BEEF-vdW run on Pb2Sn2ZnS5 (R3m) finished: density of states within about 0.2 eV of the Fermi energy = 0.026 states/eV per atom